DFT results

[r²SCAN+rVV10] IrAsSe (Pca21): volume per atom = 17.6 Å3/atom
[r²SCAN+rVV10] V5CuBiAg5Cs12Te24 (F222, No. 22), (021) slab: surface energy σ = 0.24 J m⁻²